DFT results

We ran CCSD(T)//ωB97X-D3(BJ) on the gas-phase dissociative ionization e⁻ + Cu(PMe3) → Cu + PMe3⁺ + 2 e⁻ (remark: not checked against measurements) and found that its thermodynamic threshold energy at 0 K is 8.79 eV.
We ran r2SCAN-D4//ωB97X-D3(BJ) on the dissociative attachment process e + PCl2Br → Br⁻ + PCl2 in the gas phase (remark: not checked against measurements) and found that its thermodynamic threshold energy at 0 K is -0.71 eV.
We ran r2SCAN-D4//ωB97X-D3(BJ) on the gas-phase dissociative ionization e⁻ + InHF → InF + H⁺ + 2 e⁻ (remark: not checked against measurements) and found that its thermodynamic threshold energy at 0 K is 14.45 eV.
When the gas-phase dissociative ionization e⁻ + SeOBr → SeBr⁺ + O + 2 e⁻ is calculated with PBE0-D3(BJ)//ωB97X-D3(BJ) (remark: not checked against measurements), the thermodynamic threshold energy at 0 K is 12.91 eV.
We ran PBE0-D3(BJ)//ωB97X-D3(BJ) on the gas-phase dissociative ionization e⁻ + ZnCl(OEt) → Zn(OEt)⁺ + Cl + 2 e⁻ (remark: not checked against measurements) and found that its thermodynamic threshold energy at 0 K is 12.58 eV.
We ran B2GP-PLYP-D3(BJ)//ωB97X-D3(BJ) on the gas-phase dissociative ionization e⁻ + As2 → As⁺ + As + 2 e⁻ (parent molecule: diarsenic) (remark: this method's mean absolute error is over its lab check's limit; an atom's spin-orbit lowering may be too small) and found that its thermodynamic threshold energy at 0 K is 13.54 eV.
When the appearance of I⁺ from gaseous GeBrI under electron impact (co-products: GeBr + 2 e⁻) is calculated with PBE0-D3(BJ)//ωB97X-D3(BJ) (remark: not checked against measurements), the thermodynamic threshold energy at 0 K is 13.16 eV.
When the gas-phase DEA channel BCl3(OH2) + e⁻ → BCl3⁻ + H2O is calculated with CCSD(T)//ωB97X-D3(BJ) (remark: not checked against measurements), the thermodynamic threshold energy at 0 K is -0.31 eV.
When dissociative ionization of gas-phase ZnH(NiPr2) by electron impact to give Zn(NiPr2)⁺ + H + 2e⁻ is calculated with B2GP-PLYP-D3(BJ)//ωB97X-D3(BJ) (remark: not checked against measurements; a ground state's spin is unsure), the thermodynamic threshold energy at 0 K is 10.37 eV.
We ran ωB97M-V//ωB97X-D3(BJ) on the gas-phase ion-pair formation e⁻ + P(vinyl)2 → P(vinyl)⁻ (rearranged) + C2H3⁺ + e⁻ (remark: not checked against measurements) and found that its thermodynamic threshold energy at 0 K is 10.95 eV.
When the gas-phase dissociative ionization e⁻ + SbHMe2 → SbMe2⁺ + H + 2 e⁻ is calculated with CCSD(T)//ωB97X-D3(BJ) (remark: not checked against measurements), the thermodynamic threshold energy at 0 K is 10.29 eV.
When the gas-phase dissociative ionization e⁻ + Si(CH2SiMe3)F3 → Si(CH2SiMe3)F2 + F⁺ + 2 e⁻ is calculated with PBE0-D3(BJ)//ωB97X-D3(BJ) (remark: not checked against measurements), the thermodynamic threshold energy at 0 K is 24.19 eV.
We ran r2SCAN-D4//ωB97X-D3(BJ) on the gas-phase dissociative ionization e⁻ + PhNMe2 → Ph⁺ + NMe2 + 2 e⁻ (parent molecule: N,N-dimethylaniline) and found that its thermodynamic threshold energy at 0 K is 11.89 eV.
When the gas-phase dissociative ionization e⁻ + HfF(OH)2 → HfF(OH) + OH⁺ + 2 e⁻ is calculated with ωB97M-V//ωB97X-D3(BJ) (remark: not checked against measurements), the thermodynamic threshold energy at 0 K is 18.33 eV.
When the gas-phase dissociative ionization e⁻ + Ru(EtCp)Me(CO) → RuMe(CO) + EtCp⁺ + 2 e⁻ is calculated with PBE0-D3(BJ)//ωB97X-D3(BJ) (remark: not checked against measurements; a ground state's spin is unsure), the thermodynamic threshold energy at 0 K is 11.49 eV.
When the gas-phase dissociative electron attachment e⁻ + Si2H3 → SiH2⁻ + SiH (parent molecule: disilenyl radical) is calculated with PBE0-D3(BJ)//ωB97X-D3(BJ) (remark: not checked against measurements), the thermodynamic threshold energy at 0 K is 1.44 eV.
We ran r2SCAN-D4//ωB97X-D3(BJ) on the gas-phase dissociative ionization e⁻ + GaBr3(thf) → GaBr2(thf) + Br⁺ + 2 e⁻ (thf: tetrahydrofuran) (remark: not checked against measurements) and found that its thermodynamic threshold energy at 0 K is 15.62 eV.
We ran PBE0-D3(BJ)//ωB97X-D3(BJ) on the gas-phase dissociative electron attachment e⁻ + AlH3(AsH3) → AlH2(AsH3) + H⁻ (remark: not checked against measurements) and found that its thermodynamic threshold energy at 0 K is 2.79 eV.
We ran CCSD(T)//ωB97X-D3(BJ) on dissociative electron attachment to gas-phase IrCl(PF3) yielding Ir(PF3)⁻ + Cl (remark: not checked against measurements; includes a large, rough spin-orbit shift; a ground state's spin is unsure) and found that its thermodynamic threshold energy at 0 K is 1.80 eV.
We ran B2GP-PLYP-D3(BJ)//ωB97X-D3(BJ) on the ionizing electron–molecule collision e + Ir(O2CH) → O2CH + Ir⁺ + 2e in the gas phase (remark: not checked against measurements; a ground state's spin is unsure) and found that its thermodynamic threshold energy at 0 K is 12.08 eV.
We ran PBE0-D3(BJ)//ωB97X-D3(BJ) on the gas-phase ion-pair formation e⁻ + SiH3(StBu) → SiH3⁻ + StBu⁺ (rearranged) + e⁻ (remark: not checked against measurements) and found that its thermodynamic threshold energy at 0 K is 8.49 eV.
We ran PBE0-D3(BJ)//ωB97X-D3(BJ) on dissociative electron attachment to gas-phase In(O2CH) giving In⁻ + O2CH (remark: not checked against measurements; an atom's spin-orbit lowering may be too small) and found that its thermodynamic threshold energy at 0 K is 3.92 eV.
We ran ωB97M-V//ωB97X-D3(BJ) on the gas-phase dissociative ionization e⁻ + SiCpMe2 → SiCpMe + CH3⁺ + 2 e⁻ (remark: not checked against measurements) and found that its thermodynamic threshold energy at 0 K is 11.75 eV.
We ran CCSD(T)//ωB97X-D3(BJ) on the gas-phase dissociative electron attachment e⁻ + TaO2Br → TaOBr⁻ + O (remark: not checked against measurements) and found that its thermodynamic threshold energy at 0 K is 5.03 eV.